LAK on r2SCAN geometries predicts that a Ga atom (bonded to 5 O at 1.83 to 2.08 Å) in InGaZnO4 with an amorphous structure (melt-quench model no. 4, without defects) (remark: such values missed their lab check; a learned potential made the glass) has a C_Q(⁷¹Ga) of 15.5 MHz.